Calculated properties

| crystal | space group | case | method | remark | result |
|---|---|---|---|---|---|
| loss of one H atom from adsorbed W(OH) to the surface, forming WO* and H*, on Si-terminated WSi2(112) in the tetragonal phase | - | - | RPBE//rev-vdW-DF2 | the barrier may be too low, as DFT didn't follow the whole path | activation barrier from the adsorbed reactant 1.22 eV |
| 6-cation-layer α-Al2O3(11-20) slab (corundum, R-3c) in vacuum | - | Miller indices referred to a 4.8 × 4.8 × 13.0 Å cell, 5 H2O adsorbed per 36 Å² surface cell on each side | r2SCAN+rVV10 | not checked against measurements; some molecules are loosely bound and turn easily; sensitive to the arrangement of H; the k-mesh can miss a band edge | electron affinity (from the bulk band edge, mean of both faces) 0.13 eV |
| polar orthorhombic (Pca21) ZrO2 with Si on 3.12% of the cation sites and uncompensated vacancies on 3.12% of the O sites | - | stress-free, one quasi-random Zr31SiO62 cell | r2SCAN+rVV10 | not checked against measurements | lattice constant a 5.268 Å; lattice constant b 5.045 Å; lattice constant c 5.044 Å |
| cluster of 2 Ta atoms on the clean Ti termination of TiN(111) | - | lowest-energy structure found, unreacted with the surface | PBEsol | the same calculation in r2SCAN+rVV10 missed its lab check; includes a change of the slab's own moment; the program warned about an electronic state; the slab's magnetism may be an artefact | binding energy per atom against isolated adatoms (positive if bound) 0.84 eV; energy to detach one atom as an isolated adatom 1.68 eV; energy per atom relative to the bulk metal 1.47 eV; binding energy per atom against free atoms (positive if bound) 7.47 eV |
| a-InGaZnO4 (cooling rate 270 K/ps) | - | O atom (bonded to 1 Ga and 3 Zn; 3.47 Å from the defect) at interstitial H (charge -1; as a hydroxyl; nearest metals Zn at 2.4 Å, Ga at 2.4 Å, Ga at 2.5 Å, In at 2.7 Å and Zn at 2.7 Å) | r2SCAN | not checked against measurements; a learned potential made the glass; the structure isn't a minimum in HSE06; it may ionize in a larger cell; metals trap two of the electrons, and in HSE06 such forms are almost never as stable as charge +1; without the cell's charged background, about 0.2 eV higher per unit of positive charge; with the core hole its sign may differ | initial-state O 1s binding-energy shift (relative to its element's mean in the defect-free film) 0.25 eV; initial-state O 1s binding-energy shift (relative to the same atom without the defect) 0.02 eV |
| Ag/TaC(100) (single adatom, bare surface) | - | unreacted adsorbed state | RPBE | the same calculation in r2SCAN+rVV10 missed its lab check | binding energy against the free atom (positive if bound) 1.16 eV |
| CH3CH2O on Rh(111) with 9.9 preadsorbed CO per nm² | - | supercell area of 1.01 nm² | optB88-vdW//rev-vdW-DF2 | the same calculation in rev-vdW-DF2 missed its lab check on clean surfaces | formation energy (against CH4(g), H2O(g) and H2(g)) 1.54 eV; change in adsorption energy from the clean surface (positive if weaker) 0.44 eV |
| barium–iridium neutral-atom pair in isolation | - | unrestricted formalism, lowest electronic state obtained | scalar-relativistic r2SCAN | - | net number of unpaired spins (0.4 Å apart) 1; net number of unpaired spins (0.45 Å apart) 3; net number of unpaired spins (0.5 Å apart) 3; net number of unpaired spins (0.6 Å apart) 3; net number of unpaired spins (0.7 Å apart) 3; net number of unpaired spins (0.8 Å apart) 3 |
| barium nickel boride (BaNi12B6) | R-3m | r²SCAN geometry | r2SCAN + SOC + Boltzmann transport with a constant mean free path | the same calculation in r2SCAN missed its lab check | apparent carrier density from the size of the mean Hall coefficient at 295 K 6.84 ×10²² cm⁻³; Hall mobility at 295 K per nm of mean free path 0.564 cm²/(V s) |
| the aqueous cleavage of the Si-O bond of Si(OSiH3)2(OH)-OSiH3 (a cluster model of SiO2) by OH⁻ with N(CH3)4⁺ | - | 3 further explicit waters, etchant at 1 mol/L, its parts already together, associative path | ωB97M-V/C-PCM//B3LYP-D4 | this method missed its lab check; the change with temperature is unreliable | log10 of the Eyring rate per bond in s⁻¹ (80 °C, 1 mol/L of preassociated etchant) 2.6 |
| (10-10) 180° domain wall decorated with a nitrogen vacancy in wurtzite AlN | - | zigzag IDB*, defect charge +3 e, 1 defect/185 Å² of domain wall | r2SCAN on r2SCAN+rVV10 geometries | not checked against measurements; uncorrected for its images' field, which can attract the wall | binding energy to the wall (positive if they attract) 0.509 eV; size of its energy difference between the two domains 0.000 eV |
| planar-constrained hexagonal h-GaN with 25% of the cations replaced by La | - | zero pressure, one Ga36La12N48 SQS | PBEsol | not checked against measurements | energy relative to the wurtzite phase 347.7 meV per formula unit |